First-principles data

Within optB88-vdW//rev-vdW-DF2, the decomposition of surface-bound BH2Cl to surface-bound BHCl and hydrogen adatom on Mo(321) (remark: the same calculation in rev-vdW-DF2 missed its lab check; further bonds break past the saddle) is found to have a forward barrier Ea,fwd, referenced to the adsorbed reactant of 0.37 eV and a transition-state level on the energy profile, with the gas-phase reactant as zero of -2.17 eV.
gaseous SH(NMe2) (name: (dimethylamido)hydridosulfur) was studied in binary-encounter-Bethe (BEB) theory on Hartree-Fock orbitals with an ωB97M-V threshold (remark: not checked against measurements), where its total ionisation cross section σ_ion for 70 eV electrons equals 11.5 Å², its total ionisation cross section σ_ion for 100 eV electrons equals 11.1 Å², its total ionisation cross section σ_ion for 200 eV electrons equals 8.74 Å², its total ionisation cross section σ_ion for 500 eV electrons equals 5.07 Å² and its total ionisation cross section σ_ion for 1000 eV electrons equals 3.06 Å².
Within scalar-relativistic Hartree-Fock, the Na + Cs system (two neutral atoms in free space) (lowest electronic state found, classical scattering by the repulsive part of the potential, by centre-of-mass energy) (remark: not checked against measurements) is found to have a momentum-transfer cross section at 100 eV of 4.04 Å², a momentum-transfer cross section at 300 eV of 2.29 Å² and a momentum-transfer cross section at 1000 eV of 1.15 Å².
An O atom (bonded to 2 In and 1 Ga; 3.05 Å from the defect) at an O vacancy (charge +2; the missing O was bonded to 1 In and 3 Ga; nearest metals In at 2.0 Å, Ga at 2.3 Å, Ga at 2.5 Å, Ga at 2.6 Å and Ga at 2.9 Å) in amorphous ternary oxide containing indium and gallium in a mole ratio of 1 to 1 was studied in r2SCAN (remark: not checked against measurements; a learned potential made the glass; without the cell's charged background, about 0.2 eV higher per unit of positive charge; with the core hole its sign may differ), where its initial-state O 1s binding energy relative to the average for oxygen in the defect-free film equals 0.33 eV and its change in the atom's initial-state O 1s binding energy on introducing the defect equals 0.18 eV.